Calculated properties

| crystal | space group | functional | states at the Fermi level [per eV per atom] |
|---|---|---|---|
| SrIn$_6$Sn$_4$ | P-6m2, no. 187 | r2SCAN meta-GGA | 0.50 |
| Li$_2$CaLuF$_8$ | I-4, no. 82 | r2SCAN meta-GGA | 0.78 |